Simulation summary

| crystal | space group | system | method | remark | result |
|---|---|---|---|---|---|
| Au12AgZn3 | P4/mmm | - | hybrid DFT (HSE06) | - | density of states within about 0.4 eV of the Fermi level 0.234 states/eV per atom |
| TiV2 | P63/mmc | (10-10) surface, 13.0 Å film | DFT (r2SCAN) | - | density of states within about 0.2 eV of the Fermi level 1.653 states/eV per atom |
| Ba3SrBi4O10 | Pmc21 | - | DFT (r2SCAN) | - | theoretical band gap 2.66 eV |
| tetragonal Pd₄AuIn₃ intermetallic | P4/mmm, #123 | point defect Au_Pd⁰, pure-element reservoirs, 32-atom supercell | PET-OMAD-S (machine-learned potential) | - | defect formation energy 0.77 eV |
| Li3Ba2TaN4 | C2/c | (001) surface, 19.2 Å film | hybrid DFT (HSE06) | - | theoretical band gap 2.36 eV |
| trigonal Au₆GeBi₂ | P3̄, #147 | point defect Mn_Bi, 1 out of 6 | WC | - | density of states within about 0.4 eV of the Fermi level 0.346 states/eV per atom; spin polarisation near the Fermi level -3.40 %; net spin moment of the cell 4.415 μB; largest spin moment on one atom 4.337 μB |
| trigonal indium gallium antimonide InGa₅Sb₆ | P3m1, #156 | point defect V_Ga⁰ (site 3 of 5), pure-element reservoirs, 48-atom supercell | r2SCAN+D3(BJ)-ATM+SOC | doubtful: it includes the strain energy of another functional's geometry | defect formation energy 2.29 eV |
| cubic yttrium zirconium oxide Y₃ZrO | Pm3̄m, #221 | point defect Yᵢ⁰, simulation box of 40 atoms | OFR2 | - | density of states within about 0.4 eV of the Fermi level 1.061 states/eV per atom |
| rhombohedral Mg₃Bi₂ intermetallic | R3̄c, #167 | (0001) facet, 17.2 Å thick film | DFT (PBEsol) | - | electron affinity 4.77 eV |
| orthorhombic SrIrIn₂ intermetallic | Cmcm, #63 | (001) facet, 4.0 Å thick film | DFT (PBEsol) | - | density of states within about 0.2 eV of the Fermi level 0.788 states/eV per atom |
| trigonal cobalt aluminum silicide Co₂AlSi₂ | P3̄m1, #164 | point defect Ge_Si, 1 out of 18 | r2SCAN+rVV10 | - | substitution energy 0.76 eV |
| trigonal BaPdSbO₆ | P312, #149 | - | hybrid DFT (HSE06) | - | theoretical band gap 0.00 eV |
| NaBa2O6I | Fm-3m | (110) surface, 11.7 Å film | vdW-DF3-opt1 | - | ionization potential 5.80 eV |
| V4GeSiN2 | P-6m2 | (11-20) surface, 4.4 Å film | DFT (PBEsol) | - | surface energy 2.20 J/m² |
| hexagonal lanthanum nickel boride LaNi₄B | P6/mmm, #191 | point defect Ga_B, 1 out of 6 | DFT (r2SCAN) | - | lattice constant a 5.094 Å; lattice constant c 7.058 Å; mean distance from the doped site to its 6 nearest neighbours 2.285 Å; change in volume per atom 2.650 % |
| L12 AgCu₃ (111) | - | 8.6 Å thick film | LDA (VWN) | - | density of states within about 0.2 eV of the Fermi level 0.265 states/eV per atom |